First-principles data

Calculations on Bi_Sn (next to 4 Ge) in ordered Sn0.5Ge0.25Si0.25 (space group P3m1, #156) (1 of 16 replaced) with PBEsol yield a substitution energy E_sub of 0.8 eV.

With LDA, we obtain for the (11-20) surface of Pb2SnS2Se (space group P3m1) (6.4 Å film) a calculated band gap of 0.5 eV.

Calculations on an orthorhombic PtSi(010) slab (7.2 Å thick film) with r²SCAN yield a surface energy of 1.6 J m⁻².

With PBE, we obtain for neutral Va_Ta in TaSbO5 (space group C2/m, #12) (28-atom simulation cell) an average outward relaxation of the first-neighbor shell around the defect of 0.079 angstrom and a maximum displacement of a host atom from its unrelaxed position of 0.465 angstrom.

With PBEsol, we obtain for P substituting for C (next to 1 Si and 3 V) in VSiC2 (space group P3m1) (12.5% P) a DOS near E_F (about ±0.4 eV) of 0.517 states/eV per atom, a net magnetic moment of the simulation cell (spin only) of 0.001 μB and a maximum local spin moment of 0.001 μB.

With PBEsol, we obtain for a neutral Si vacancy (site 1 of 7) in SnSi7 (space group P3m1) (32-atom cell) an average outward relaxation of the first-neighbor shell around the defect of -0.088 angstrom and a maximum displacement of a host atom from its unrelaxed position of 0.398 angstrom.

Calculations on neutral Va_As in GaAlPAs (space group Pmm2, #25) (32-atom simulation cell) with LDA (remark: doubtful: the moment doesn't fit the electron count, so bands are partly filled on this k-mesh) yield a net magnetic moment of the simulation cell (spin only) of 0.702 μB and a maximum local spin moment of 0.042 μB.

With PBEsol, we obtain for Cu4IBr3 (space group P-43m) a maximum phonon frequency at Γ (simulation cell) of 168.4 cm-1 and a mixing enthalpy with respect to F-43m CuI and F-43m CuBr of 4.955 meV per atom.

With r2SCAN+rVV10, we obtain for a two-dimensional crystal of HfSSe (space group P3m1, #156) (4 layers thick) (remark: doubtful) an ionization energy of 5.9 eV.

Calculations on a Hf3As2S3(10-10) slab (space group P-62m, #189) (12.3 Å thick film) with PBEsol yield a WF of 4.4 eV.

With r²SCAN, we obtain for a two-dimensional crystal of Mo3S4Se2 (space group Cm, #8) (2 layers thick) a calculated band gap of 1.1 eV.

Calculations on CrMnB2 (space group Amm2, #38) with PBEsol yield a DOS near E_F (about ±0.4 eV) of 0.747 states/eV per atom, an electron spin polarization in an energy window around E_F of 23.72 % and a maximum local spin moment of 1.551 μB.

Calculations on a scheelite-type ZrGeO4(001) slab (10.5 Å thick film) with PBEsol yield a surface energy of 1.1 J m⁻².

Calculations on the (100) surface of Cd2ZnTe3 (space group I-4m2) (9.0 Å film) with PBEsol yield an EA of 3.7 eV.

Calculations on a two-dimensional crystal of ordered Hf0.5Ti0.5Se2 (space group C2/m, #12) (number of layers: 1) with rVV10 yield a calculated band gap of 0.0 eV.

Calculations on a PbCdS2(100) slab (space group Pmn21, #31) (3.9 Å thick film) with GLLB-SC yield a calculated lowest direct band-gap energy E_dir of 2.378 eV.

With TPSS, we obtain for C_B in TiCrB4 (space group P6/mmm, #191) (dopant: C, 6.25%) a DOS near E_F (about ±0.4 eV) of 0.358 states/eV per atom, an electron spin polarization in an energy window around E_F of 57.75 %, a net magnetic moment of the simulation cell (spin only) of 8.784 μB and a maximum local spin moment of 2.158 μB.

With PBEsol, we obtain for a NbMo(100) slab (space group Cmmm, #65) (9.6 Å thick film) a mean nearest-neighbour (NN) spacing of 2.680 angstrom, a separation of the film's two opposite outermost atomic planes of 7.918 angstrom and a minimum nearest-neighbour distance of 2.620 angstrom.

With PBEsol+D3(BJ), we obtain for a two-dimensional crystal of InGaSSe (space group R3m, #160) (2 layers thick) (remark: doubtful) an EA of 4.4 eV.

Calculations on neutral Va_Ti in TiMoSe4 (space group P-6m2, #187) (24-atom cell, chemical potentials of the pure elements) with optB88-vdW (remark: doubtful: it includes the strain energy of another functional's geometry) yield a formation energy E_f of 4.4 eV.

Calculations on an YNbO4(100) slab (space group P21, #4) (5.1 Å thick film) with HSE06+D3(BJ)-ATM yield an ionization energy of 7.8 eV.

Calculations on neutral Va_Li (site 1 of 4) in Li4Nb3Mn3Te2O16 (space group Cm, #8) (28-atom cell, chemical potentials of the pure elements) with PBE (remark: not the ground state) yield a formation energy E_f of 2.0 eV.

Calculations on a sheet of Mo2SeS3 (space group Cm) (1 layer) with vdW-DF-C09 yield an ionization energy of 5.9 eV.

Calculations on a MnP-type NiGe(001) slab (8.6 Å thick film) with LDA yield a WF of 4.6 eV.

With LDA, we obtain for the (10-10) surface of WMoN2 (space group P-3m1) (9.8 Å film) a WF of 4.6 eV.

Calculations on a two-dimensional crystal of In4Te2SeS with r²SCAN yield an ionization energy of 5.9 eV.

Calculations on an InGa5As6(10-10) slab (space group P31m, #157) (12.1 Å thick film) with SevenNet-l3i5 (machine-learned potential) yield a surface energy of 0.5 J m⁻².

With LDA, we obtain for the (110) surface of rock-salt RbBr (space group Fm-3m) (12.1 Å film) a surface energy of 0.3 J m⁻².

Calculations on Mg3ZnS3Se (space group Pmm2, #25) with r²SCAN yield a mean atomic volume of 23 Å^3/atom.

With PBE, we obtain for a SnGe2(11-20) slab (space group P3m1, #156) (hydrogen-terminated film, 8.5 Å thick) (remark: doubtful: it includes the strain energy of another functional's geometry) an excess energy per unit surface area vs. the bulk and free H2 molecules of 0.378 J m⁻².

With r²SCAN, we obtain for the (001) surface of scheelite SrWO4 (space group I41/a) (11.8 Å film) an EA of 2.7 eV.

With PBE+D3(BJ), we obtain for a two-dimensional crystal of 2H-WSSe (3 layers thick) an energy of cleavage of 0.7 J m⁻².